{"formula": "the gas-phase reaction Ga(NMe2)2(OH) → Ga(NMe2)(OH) + NMe2", "xc": "a collision-limit estimate on ωB97M(2)//PBE0-D3(BJ)", "remark": "not checked against measurements", "log10 of an upper bound on the high-pressure rate constant in s⁻¹ (200 °C)": -14.3, "log10 of an upper bound on the high-pressure rate constant in s⁻¹ (300 °C)": -8.4, "log10 of an upper bound on the high-pressure rate constant in s⁻¹ (400 °C)": -4.3}
{"formula": "the gas-phase reaction BH3(NCMe) → BH3 + MeCN", "case": "NCMe: acetonitrile", "xc": "a collision-limit estimate on PBE0-D3(BJ)", "remark": "not checked against measurements", "log10 of an upper bound on the high-pressure rate constant in s⁻¹ (200 °C)": 5.2, "log10 of an upper bound on the high-pressure rate constant in s⁻¹ (300 °C)": 7.3, "log10 of an upper bound on the high-pressure rate constant in s⁻¹ (400 °C)": 8.7}
{"formula": "gas-phase reaction [GaH2(NMe2)]2 → 2 GaH2(NMe2)", "xc": "a collision-limit estimate on r2SCAN-D4//PBE0-D3(BJ)", "remark": "not checked against measurements", "log10 of an upper bound on the high-pressure rate constant in s⁻¹ (200 °C)": -1.0, "log10 of an upper bound on the high-pressure rate constant in s⁻¹ (300 °C)": 2.5, "log10 of an upper bound on the high-pressure rate constant in s⁻¹ (400 °C)": 5.0}
{"formula": "the gas-phase reaction MoCpMe(CO)3 → MoCpMe(CO)2 + CO", "xc": "a collision-limit estimate on CCSD(T)//PBE0-D3(BJ)", "remark": "not checked against measurements", "log10 of an upper bound on the high-pressure rate constant in s⁻¹ (200 °C)": 1.7, "log10 of an upper bound on the high-pressure rate constant in s⁻¹ (300 °C)": 4.6, "log10 of an upper bound on the high-pressure rate constant in s⁻¹ (400 °C)": 6.6}
{"formula": "gas-phase reaction [CuMe]2 → 2 CuMe", "xc": "a collision-limit estimate on r2SCAN-D4//PBE0-D3(BJ)", "remark": "not checked against measurements", "log10 of an upper bound on the high-pressure rate constant in s⁻¹ (200 °C)": 1.9, "log10 of an upper bound on the high-pressure rate constant in s⁻¹ (300 °C)": 4.3, "log10 of an upper bound on the high-pressure rate constant in s⁻¹ (400 °C)": 6.0}
{"formula": "gas-phase reaction ZnCl2(NMe3) → ZnCl2 + NMe3", "xc": "a collision-limit estimate on ωB97M(2)//PBE0-D3(BJ)", "remark": "not checked against measurements", "log10 of an upper bound on the high-pressure rate constant in s⁻¹ (200 °C)": 5.1, "log10 of an upper bound on the high-pressure rate constant in s⁻¹ (300 °C)": 7.1, "log10 of an upper bound on the high-pressure rate constant in s⁻¹ (400 °C)": 8.6}
{"formula": "the gas-phase reaction La(mmp)3 → La(mmp)2 + mmp", "case": "mmp: 1-methoxy-2-methyl-2-propoxo", "xc": "a collision-limit estimate on ωB97M-V//PBE0-D3(BJ)", "remark": "not checked against measurements; the functionals disagree widely", "log10 of an upper bound on the high-pressure rate constant in s⁻¹ (200 °C)": -38.3, "log10 of an upper bound on the high-pressure rate constant in s⁻¹ (300 °C)": -27.9, "log10 of an upper bound on the high-pressure rate constant in s⁻¹ (400 °C)": -20.7}
{"formula": "gas-phase reaction P(NMe2) → P + NMe2", "xc": "a collision-limit estimate on ωB97M(2)//PBE0-D3(BJ)", "remark": "not checked against measurements", "log10 of an upper bound on the high-pressure rate constant in s⁻¹ (200 °C)": -13.8, "log10 of an upper bound on the high-pressure rate constant in s⁻¹ (300 °C)": -8.4, "log10 of an upper bound on the high-pressure rate constant in s⁻¹ (400 °C)": -4.6}
{"formula": "gas-phase reaction AsMe2Et → AsMe2 + Et", "xc": "a collision-limit estimate on ωB97M(2)//PBE0-D3(BJ)", "remark": "not checked against measurements", "log10 of an upper bound on the high-pressure rate constant in s⁻¹ (200 °C)": -10.1, "log10 of an upper bound on the high-pressure rate constant in s⁻¹ (300 °C)": -4.9, "log10 of an upper bound on the high-pressure rate constant in s⁻¹ (400 °C)": -1.3}
{"formula": "the gas-phase reaction Ru(allyl)2(cod) → Ru(allyl)2 + cod", "case": "cod: 1,5-cyclooctadiene", "xc": "a collision-limit estimate on CCSD(T)//PBE0-D3(BJ)", "remark": "not checked against measurements; a ground state's spin is unsure", "log10 of an upper bound on the high-pressure rate constant in s⁻¹ (200 °C)": -6.7, "log10 of an upper bound on the high-pressure rate constant in s⁻¹ (300 °C)": -1.8, "log10 of an upper bound on the high-pressure rate constant in s⁻¹ (400 °C)": 1.6}
{"formula": "gas-phase reaction BiMe → Bi + Me", "xc": "a collision-limit estimate on ωB97M-V//PBE0-D3(BJ)", "remark": "not checked against measurements", "log10 of an upper bound on the high-pressure rate constant in s⁻¹ (200 °C)": -3.0, "log10 of an upper bound on the high-pressure rate constant in s⁻¹ (300 °C)": 0.3, "log10 of an upper bound on the high-pressure rate constant in s⁻¹ (400 °C)": 2.6}
{"formula": "gas-phase reaction SiH2Br2 → SiHBr2 + H", "xc": "a collision-limit estimate on r2SCAN-D4//PBE0-D3(BJ)", "remark": "not checked against measurements", "log10 of an upper bound on the high-pressure rate constant in s⁻¹ (200 °C)": -21.9, "log10 of an upper bound on the high-pressure rate constant in s⁻¹ (300 °C)": -15.1, "log10 of an upper bound on the high-pressure rate constant in s⁻¹ (400 °C)": -10.3}